Calculated properties

Task: estimate the r2SCAN result for a Si dangling bond bonded to two Si atoms and one Ge atom near the interface of a HfO2/SiO2 gate stack on strained Si0.5Ge0.5(001), Si0.5Ge0.5 at the in-plane lattice constant of Si (0.6 Å into the Si0.5Ge0.5 from interface 1, the upper (001) face of Si0.5Ge0.5 against SiO2) (remark: one site in one model; the same calculation in HSE06 failed its lab check on Si and SiC).
Answer: effective correlation energy U (negative for negative-U behavior), charge state 0 0.45 eV

Q: What does r2SCAN give for an interstitial O2 molecule in amorphous In-Ga-Zn oxide (In:Ga:Zn = 1:2:1) (at a site beside a void where it rests at charge 0 as a triplet O2 molecule, with O bonded to no metal, and O bonded to no metal) (remark: a learned potential made the glass; not checked against measurements, and a related check on crystals missed; one site in one model)?
A: The effective U of the defect is 0.28 eV.

Q: What does HSE06 give for a Ga vacancy near the interface of Al2O3 on GaN(0001) (6.1 Å into the GaN from interface 1, the Ga face, (0001), of GaN against Al2O3, at a site bonded to 4 N) (remark: one site in one model; a broken-symmetry spin state; this method missed its lab check)?
A: The effective correlation energy U (negative for negative-U behavior), charge state 0 is 0.68 eV.

Task: estimate the HISS result for interstitial O in amorphous In-Ga-O with an In/Ga atomic ratio of 1/5 (at a site where it rests at charge 0 as a peroxide ion, with O bonded to Ga at 1.94 Å, Ga at 1.95 Å, and O bonded to Ga at 1.94 Å) (remark: a learned potential made the glass; not checked against measurements, and a related check on crystals missed; a single hole may be bound too weakly; one site in one model; includes a lasting rearrangement of the glass).
Answer: effective U of the defect -1.11 eV

Task: estimate the TASK result for an O vacancy near the interface of the (001) face of monoclinic ZrO2 on amorphous SiO2 (1.5 Å into the monoclinic ZrO2 from interface 1, at a site bonded to 3 Zr) (remark: one site in one model; includes a wider rearrangement of the stack; the same calculation in HSE06 missed its lab check).
Answer: effective correlation energy U (negative for negative-U behavior), charge state +1 0.97 eV

Task: estimate the HSE06 result for an O2 molecule at an interstitial site in amorphous InGaZnO with an In:Ga:Zn ratio of 5:1:3 (mean over sites beside voids) (remark: a learned potential made the glass; not checked against measurements, and a related check on crystals missed; the sites that gave a value needn't be typical).
Answer: effective U of the defect 0.41 eV

Task: estimate the HISS result for a C vacancy near the interface of SiO2 on 4H-SiC(11-20) (3.8 Å into the 4H-SiC from interface 2, at a site bonded to 4 Si) (remark: one site in one model; a nearby site is lower; a lower state of another sort isn't counted; includes a wider rearrangement of the stack; the same calculation in HSE06 missed its lab check).
Answer: effective correlation energy U (negative for negative-U behavior), charge state +1 -0.69 eV and effective correlation energy U (negative for negative-U behavior), charge state 0 2.36 eV

Task: estimate the DD-PBE0 result for substitutional N at the O site in a-InGaZnO with In:Ga:Zn = 1:4:1 (at an O site originally bonded to Ga at 1.82 Å, Ga at 1.83 Å, Zn at 2.02 Å) (remark: a learned potential made the glass; not checked against measurements, and a related check on crystals missed; a single hole may be bound too weakly; one site in one model; includes a lasting rearrangement of the glass).
Answer: effective U of the defect 0.83 eV

Q: What does HSE06 give for oxygen vacancy (V_O) close to the interface between amorphous Al2O3 and amorphous InGaZn4O7 (2.1 Å into the amorphous Al2O3 from interface 2, at a site bonded to 3 Al) (remark: one site in one model; a nearby site is lower; a lower state of another sort isn't counted; not converged with the cell's size; a lower structure may be missing; this method missed its lab check)?
A: The effective correlation energy U (negative for negative-U behavior), charge state +1 is -1.39 eV.

Task: estimate the TASK result for H_i near the a-SiO2/a-InGaZnO4 interface (4.0 Å into the amorphous InGaZnO4 from interface 2, bonded to 1 O at charge +1, bonded to 1 Ga at charge -1) (remark: one site in one model; its depth differs with its charge; the same calculation in HSE06 missed its lab check).
Answer: effective correlation energy U (negative for negative-U behavior), charge state 0 -4.65 eV

Q: What does HISS give for substitutional N at the O site in a-InGaZnO with In:Ga:Zn = 2:1:1 (at an O site originally bonded to Ga at 1.83 Å, Ga at 1.88 Å, In at 2.12 Å) (remark: a learned potential made the glass; not checked against measurements, and a related check on crystals missed; a single hole may be bound too weakly; one site in one model)?
A: The effective U of the defect is 0.18 eV.

Q: What does TASK give for O_i near the a-Al2O3/a-InGa3Zn2O8 interface (0.9 Å into the amorphous InGa3Zn2O8 from interface 2, bonded to 1 Al + 1 Ga + 1 O at charge +2, bonded to 1 Ga + 1 In + 1 Zn at charge -2) (remark: one site in one model; the same calculation in HSE06 missed its lab check)?
A: The effective correlation energy U (negative for negative-U behavior), charge state +1 is 0.46 eV.

Task: estimate the HISS result for interstitial O in amorphous In-Zn oxide (In:Zn = 1:1) (at a site where it rests at charge 0 as a peroxide ion, with O bonded to Zn at 1.96 Å, In at 2.13 Å, and O bonded to Zn at 1.92 Å, In at 2.35 Å) (remark: a learned potential made the glass; not checked against measurements, and a related check on crystals missed; a single hole may be bound too weakly; one site in one model; a lower form of another sort isn't counted).
Answer: effective U of the defect -0.48 eV

Task: estimate the DD-PBE0 result for an O2 molecule at an interstitial site in amorphous InGaZnO with an In:Ga:Zn ratio of 3:1:1 (at a site beside a void where it rests at charge 0 as a triplet O2 molecule, with O bonded to In at 2.59 Å, and O bonded to no metal) (remark: a learned potential made the glass; not checked against measurements, and a related check on crystals missed; one site in one model; includes a lasting rearrangement of the glass).
Answer: effective U of the defect 0.37 eV

Task: estimate the DD-PBE0 result for a-In-Ga-Zn-O (In:Ga:Zn = 1:1:4) containing an O_i defect (at a site where it rests at charge 0 as a peroxide ion, with O bonded to Zn at 1.94 Å, Zn at 1.94 Å, In at 2.54 Å, and O bonded to In at 2.12 Å, Zn at 2.21 Å) (remark: a learned potential made the glass; not checked against measurements, and a related check on crystals missed; a single hole may be bound too weakly; one site in one model; a lower form of another sort isn't counted).
Answer: effective U of the defect -0.98 eV

Task: estimate the r2SCAN result for an N vacancy near the interface of Si3N4 on the polar faces of GaN (5.1 Å into the amorphous Si3N4 from interface 1, the Ga face, (0001), of GaN against Si3N4, at a site bonded to 3 Si) (remark: one site in one model; includes a wider rearrangement of the stack; the same calculation in HSE06 missed its lab check).
Answer: effective correlation energy U (negative for negative-U behavior), charge state 0 0.45 eV

Q: What does HISS give for an O2 molecule at an interstitial site in amorphous InGaZnO with an In:Ga:Zn ratio of 1:3:2 (at a site beside a void where it rests at charge 0 as a triplet O2 molecule, with O bonded to no metal, and O bonded to no metal) (remark: a learned potential made the glass; not checked against measurements, and a related check on crystals missed; one site in one model)?
A: The effective U of the defect is -0.05 eV.

Task: estimate the r2SCAN result for a peroxy linkage formed by self-trapped holes (charge state +2) in an amorphous oxide of In and Zn in the atomic ratio 1:2 (on atoms within a few Å of an O site at the top of the valence band, originally bonded to Zn at 1.87 Å, Zn at 1.90 Å, Zn at 1.92 Å) (remark: a learned potential made the glass; not checked against measurements, and a related check on crystals missed; a single hole may be bound too weakly; one site in one model; the holes would rather be in the valence band).
Answer: effective U of the defect 0.08 eV

Q: What does HISS give for N on O's site in amorphous In-Zn oxide (In:Zn = 2:1) (at an O site originally bonded to In at 2.13 Å, In at 2.17 Å, In at 2.18 Å, In at 2.24 Å) (remark: a learned potential made the glass; not checked against measurements, and a related check on crystals missed; a single hole may be bound too weakly; one site in one model)?
A: The effective U of the defect is -0.38 eV.

Q: What does DD-PBE0 give for a peroxy linkage formed by self-trapped holes (charge state +2) in an amorphous oxide of Ga and Zn in the atomic ratio 1:1 (on atoms within a few Å of an O site at the top of the valence band, originally bonded to Zn at 1.89 Å, Zn at 1.90 Å, Zn at 1.91 Å) (remark: a learned potential made the glass; not checked against measurements, and a related check on crystals missed; a single hole may be bound too weakly; one site in one model; a lower form of another sort isn't counted)?
A: The effective U of the defect is -0.19 eV.

Task: estimate the r2SCAN result for (O2)_i in a-InGaZnO4 (at a site beside a void where it rests at charge 0 as a triplet O2 molecule, with O bonded to In at 2.63 Å, and O bonded to no metal) (remark: a learned potential made the glass; not checked against measurements, and a related check on crystals missed; one site in one model).
Answer: effective U of the defect -0.30 eV

Q: What does r2SCAN give for substitutional N at the O site in a-InGaZnO with In:Ga:Zn = 1:1:2 (at an O site originally bonded to Zn at 1.96 Å, Zn at 1.97 Å, Zn at 2.12 Å, In at 2.17 Å) (remark: a learned potential made the glass; not checked against measurements, and a related check on crystals missed; a single hole may be bound too weakly; one site in one model; the holes would rather be in the valence band)?
A: The effective U of the defect is 1.00 eV.

Task: estimate the HSE06 result for V_O near the Si4O5N2/Si(001) interface (2.8 Å into the amorphous Si4O5N2 from interface 1, at a site bonded to 2 Si) (remark: one site in one model; includes a wider rearrangement of the stack; not converged with the cell's size; this method missed its lab check).
Answer: effective correlation energy U (negative for negative-U behavior), charge state +1 -0.56 eV

Task: estimate the HSE06 result for a silicon dangling bond back-bonded to three oxygen atoms near the interface of SiO2 with Si(001) (3.1 Å into the amorphous SiO2 from interface 1) (remark: one site in one model; this method missed its lab check).
Answer: effective correlation energy U (negative for negative-U behavior), charge state 0 1.26 eV

Q: What does HSE06 give for a peroxy linkage formed by self-trapped holes (charge state +2) in an amorphous oxide of In and Ga in the atomic ratio 3:1 (on atoms within a few Å of an O site at the top of the valence band, originally bonded to In at 2.02 Å, In at 2.05 Å, In at 2.10 Å) (remark: a learned potential made the glass; not checked against measurements, and a related check on crystals missed; a single hole may be bound too weakly; one site in one model)?
A: The effective U of the defect is -0.81 eV.

Task: estimate the HSE06 (relaxed in HSE06) result for interstitial molecular O2 in amorphous gallium zinc oxide (Ga:Zn = 5:1) (at a site beside a void where it rests at charge 0 as a triplet O2 molecule, with O bonded to no metal, and O bonded to no metal) (remark: a learned potential made the glass; not checked against measurements, and a related check on crystals missed; one site in one model).
Answer: effective U of the defect 0.43 eV

Q: What does r2SCAN give for interstitial H near the interface of amorphous Al2O3 on β-Ga2O3(-201) (1.2 Å into the amorphous Al2O3 from interface 2, bonded to 1 O at charge +1, bonded to 1 Ga at charge -1) (remark: one site in one model; the same calculation in HSE06 missed its lab check)?
A: The effective correlation energy U (negative for negative-U behavior), charge state 0 is -3.34 eV.

Q: What does HSE06 (relaxed in HSE06) give for an O2 molecule at an interstitial site in amorphous InGaZnO with an In:Ga:Zn ratio of 1:3:6 (mean over sites beside voids) (remark: a learned potential made the glass; not checked against measurements, and a related check on crystals missed)?
A: The effective U of the defect is 0.05 eV.

Q: What does HSE06 (relaxed in HSE06) give for substitutional N at the O site in a-InGaZnO with In:Ga:Zn = 3:2:1 (at an O site originally bonded to Zn at 2.01 Å, In at 2.04 Å, In at 2.10 Å) (remark: a learned potential made the glass; not checked against measurements, and a related check on crystals missed; one site in one model)?
A: The effective U of the defect is -0.39 eV.

Task: estimate the TASK result for O_i near the a-HfO2/a-InGaZnO4 interface (1.4 Å into the amorphous InGaZnO4 from interface 1, bonded to 1 O at charge +2, bonded to 1 Ga + 3 Zn at charge -2) (remark: one site in one model; includes a wider rearrangement of the stack; the defect moves or rebonds away from this site; the same calculation in HSE06 missed its lab check).
Answer: effective correlation energy U (negative for negative-U behavior), charge state 0 1.39 eV and effective correlation energy U (negative for negative-U behavior), charge state -1 -0.29 eV

Task: estimate the HSE06 result for a-In-Ga-Zn-O (In:Ga:Zn = 4:1:1) containing an O_i defect (at a site where it rests at charge 0 as a peroxide ion, with O bonded to Ga at 1.94 Å, Zn at 2.11 Å, In at 2.47 Å, and O bonded to In at 2.25 Å, In at 2.29 Å) (remark: a learned potential made the glass; not checked against measurements, and a related check on crystals missed; a single hole may be bound too weakly; one site in one model).
Answer: effective U of the defect 0.19 eV

Task: estimate the TASK result for a near-interface V_N in a pseudomorphic Al0.25Ga0.75N/GaN(0001) heterostructure (3.5 Å into the Al0.25Ga0.75N from interface 1, the Ga face, (0001), of GaN against Al0.25Ga0.75N, at a site bonded to 1 Al + 3 Ga) (remark: one site in one model; the same calculation in HSE06 missed its lab check).
Answer: effective correlation energy U (negative for negative-U behavior), charge state +2 -0.33 eV, effective correlation energy U (negative for negative-U behavior), charge state +1 2.86 eV and effective correlation energy U (negative for negative-U behavior), charge state 0 0.16 eV